formula & space group & case & theory & remark & result \\
\hline
ordered Zn0.5Cd0.25Hg0.25S & P-42m, #111 & - & rev-vdW-DF2 & - & hole effective mass (harmonic mean over directions) 0.226 m₀; highest zone-center phonon frequency of the computed cell 293.7 cm^-1; E_mix (ref. Cd3HgS4 and Zn3HgS4, both P-43m) 4.354 meV atom⁻¹ \\
Hf6SeS5 & P-62m, #189 & - & RPA@r2SCAN & - & E_mix (ref. HfSe and HfS, both P63/mmc) 14.59 meV atom⁻¹ \\
VNi2Zn & P4/mmm & on the lattice of VRu2Zn & SCAN & - & magnetic moment 0.66 μB/atom \\
ZrPt2S2Te4 & P3m1, #156 & pressure: 0.5 GPa & rVV10 & - & average DOS within approximately ±0.2 eV of the Fermi level 0.471 states/eV per atom \\
Lu3Ni2Au & P4/mmm, #123 & - & BEEF-vdW & - & E_f -0.57 eV per atom \\
YScCu & P4/nmm, #129 & - & MACE-MPA-0 (machine-learned potential) & - & single-crystal elastic constant C44 23.98 GPa; Poisson's ratio (Voigt–Reuss–Hill average) 0.360; polycrystalline longitudinal sound velocity 4.583 km/s; transverse wave speed cT in a polycrystalline solid 2.140 km/s; ΘD (elastic) 251.7 K \\
Ta2BeNb3 & R-3m, #166 & - & r²SCAN & - & lowest optical phonon frequency at Γ (imaginary shown as negative) -31.30 cm^-1 \\
InMnVBr6 & P312, #149 & - & r²SCAN & - & magnetic moment 0.78 μB/atom \\
Ti2Rh & I4/mmm, #139 & -3.6% biaxial strain parallel to (001) & LAK & - & mean Fermi velocity ⟨vF⟩ 4.523 10⁵ m/s; E_strain 38.02 meV atom⁻¹; mean biaxial stress (tension positive) -10.36 GPa \\
BiGaS3 & P2_1/m, #11 & - & GGA-PBEsol & without LO-TO splitting & ω_max(Γ) 405 cm^-1 \\
Zn3AsBr3 & Pm & - & WC & - & conduction-band effective mass 0.17 m₀ \\
B2PSb & C2/m, #12 & - & PET-OMat-S (machine-learned potential) & - & lowest optical phonon frequency at Γ (imaginary shown as negative) -154.5 cm^-1 \\
AgInSeS & Pm, #6 & - & HSE & - & E_f -0.47 eV per atom \\
AgIn2AsS2 & I-4m2 & - & DFT-LDA & - & lowest optical phonon frequency at Γ (imaginary shown as negative) 37.76 cm^-1 \\
NbAu5 & P2/m, #10 & - & PET-OMat-S (machine-learned potential) & - & mean atomic volume 18.0 Å³ per atom \\
MgAg2SiSe4 & I-42m & - & N12-SX & - & mean atomic volume 25.2 Å³ per atom \\
La3As2Te & Immm, #71 & - & vdW-DF3-opt1 & - & average DOS within approximately ±0.2 eV of the Fermi level 0.322 states/eV per atom \\
Nb2Pd3 & Immm, #71 & - & DFT-LDA & doubtful: it includes the strain energy of another functional's geometry & E_f -0.36 eV per atom \\
ordered Mg0.25Cd0.25Zn0.5Te & Cm, #8 & - & HSE & - & computed E_gap 2.13 eV \\
CaSiAs2 & I-42d, #122 & - & HSE & - & computed lowest direct band-gap energy E_dir 2.093 eV; hole effective mass (harmonic mean over directions) 0.291 m₀ \\
LiSr2AgO4 & P4/mmm & - & GGA-PBEsol & - & G_Hill 51.24 GPa; Hill Young's modulus EH 130.4 GPa; single-crystal elastic constant C11 237.0 GPa; single-crystal elastic constant C12 50.72 GPa; single-crystal elastic constant C13 33.17 GPa \\
InNiBi & F-43m, #216 & - & r²SCAN & - & single-crystal elastic constant C44 21.77 GPa; Poisson's ratio (Voigt–Reuss–Hill average) 0.343; polycrystalline longitudinal sound velocity 3.514 km/s; transverse wave speed cT in a polycrystalline solid 1.719 km/s; ΘD (elastic) 206.1 K \\
Hf3TaN & Pm-3m, #221 & - & MACE-MPA-0 (machine-learned potential) & - & K0 175 GPa \\
Ge3Si6C & Cm, #8 & [001] axis strained by +3%, remaining dimensions unchanged & MACE-MPA-0 (machine-learned potential) & - & E_strain 7.848 meV atom⁻¹; uniaxial stress σ (positive in tension) 4.263 GPa \\
TaIrPtAl & R3m, #160 & - & HISS & doubtful: it relaxed to a cell whose proportions differ from the given one's by over 8% & mean atomic volume 15.5 Å³ per atom \\
SnPbGe3Si3 & Pm, #6 & - & r²SCAN & - & unit-cell parameter a 5.872 Å; b lattice parameter 4.121 Å; lattice constant c 8.244 Å; volumetric mass density 5.229 g/cm^3; mean distance to the closest neighbouring atom 2.474 Å; angle β between the conventional lattice vectors a and c 90.24 deg \\
Mg3GeC2N6 & C2/m, #12 & - & GGA-PBEsol & doubtful: it relaxed to a cell whose proportions differ from the given one's by over 8% & conduction-band effective mass 0.68 m₀ \\
Mg3Al & Pm-3m, #221 & - & r²SCAN & - & volumetric mass density 2.007 g/cm^3; mean distance to the closest neighbouring atom 3.080 Å; unit-cell parameter a 4.356 Å; average distance from the Mg site to its 12 nearest neighbors 3.080 Å \\
ordered Ga0.75Al0.25N & R3m, #160 & uniaxial strain ε = +1.6% along [11-20] & r²SCAN & without LO-TO splitting & ω_max(Γ) 781 cm^-1 \\
NiPt3Al8 & Pm-3m, #221 & - & SevenNet-0 (machine-learned potential) & - & G_Hill 21.42 GPa; Hill Young's modulus EH 60.35 GPa; highest zone-center phonon frequency of the computed cell 293.1 cm^-1; E_mix (ref. PtAl2 and NiAl2, both Fm-3m) 21.10 meV atom⁻¹; Poisson's ratio (Voigt–Reuss–Hill average) 0.409; polycrystalline longitudinal sound velocity 4.456 km/s \\
Ga5BP6 & Pmm2, #25 & - & GFN1-xTB (tight binding) & - & G_Hill 40.15 GPa; Hill Young's modulus EH 102.7 GPa; Poisson's ratio (Voigt–Reuss–Hill average) 0.279; Vickers hardness (empirical model) 6.062 GPa; polycrystalline longitudinal sound velocity 5.982 km/s; transverse wave speed cT in a polycrystalline solid 3.314 km/s \\
ordered Sr2OI1.5Br0.5 & Cm, #8 & - & r²SCAN & doubtful & hole effective mass (harmonic mean over directions) 1.226 m₀ \\